Calculated properties

| crystal | case | theory | remark | result |
|---|---|---|---|---|
| the gas-phase reaction CoCp(CO) + Si(OH)(NH2)3 → CoH(OSi(NH2)3)Cp(CO) | second reactant: a molecular model of a silanol on nitride; surface modeled: silicon nitride | r2SCAN-D4//ωB97X-D3(BJ) | not checked against measurements | heat of reaction ΔH at 298 K -8.1 kJ/mol |
| clean W(110) vs. a-Si3N4 bearing 4.3 NH2/nm² and 4.3 NH/nm² | initial uptake of methoxo(methyl)bis(methylcyclopentadienyl)hafnium after the inhibitor acetic acid (100 Pa; a layer with a one-molecule gap in each cell wherever it stays), precursor at 10 Pa | transition-state theory on optB88-vdW//r2SCAN+rVV10 (no better than guessing on published processes) | r2SCAN+rVV10 missed its lab check on sticking probabilities; first steps on ideal surfaces, not a film's selectivity; one patch of a glass that a learned potential made; the slab has a lower form; this approach missed its lab check on selectivity; uptake on Si3N4 may be too low; uptake on W(110) is rough | base-10 logarithm of the uptake rate on W(110) relative to Si3N4 at 150 °C -9.2; base-10 logarithm of the uptake rate on W(110) relative to Si3N4 at 250 °C -7.4; base-10 logarithm of the uptake rate on W(110) relative to Si3N4 at 350 °C -6.1 |